We ran rev-vdW-DF2 on a 5-atom Cu cluster on the bare, p(2×2)-reconstructed Ge(100) surface with buckled dimers (most stable cluster geometry obtained, surface reaction not included) (remark: the same calculation in r2SCAN+rVV10 missed its lab check; may include a change of the surface itself; an atom lies within the surface) and found that its energy per atom relative to the bulk metal is 0.61 eV, its E$_{b}$ = (E$_{slab}$ + n E$_{atom}$ − E$_{cluster}$/slab)/n is 2.99 eV and its fragmentation energy, N → 3 + 2 atoms, both fragments adsorbed is -0.03 eV.
When a 4-atom W cluster on monolayer MoTe2 (lowest form found, unreacted with the surface) is calculated with r2SCAN+rVV10 (remark: this method missed its lab check; rests on an intact structure that is metastable against reacting with the surface), the energy per atom relative to the bulk metal is 4.01 eV, the E$_{b}$ = (E$_{slab}$ + n E$_{atom}$ − E$_{cluster}$/slab)/n is 4.35 eV and the fragmentation energy, N → 2 + 2 atoms, both fragments adsorbed is 5.80 eV.
We ran rev-vdW-DF2 on Ni5/MoS$_{2}$ monolayer, freestanding, with 1 in 16 top S atoms vacant (most stable cluster geometry obtained, surface reaction not included) (remark: the same calculation in r2SCAN+rVV10 missed its lab check; rests on an intact structure that is metastable against reacting with the surface) and found that its energy per atom relative to the bulk metal is 1.08 eV.
When the m-HfO$_{2}$($\bar{1}$11)-supported Ni_2 cluster (bare support) (most stable cluster geometry obtained, surface reaction not included) is calculated with DFT-PBEsol (remark: the same calculation in r2SCAN+rVV10 missed its lab check), the energy per atom relative to the bulk metal is 2.19 eV and the E$_{b}$ = (E$_{slab}$ + n E$_{atom}$ − E$_{cluster}$/slab)/n is 3.27 eV.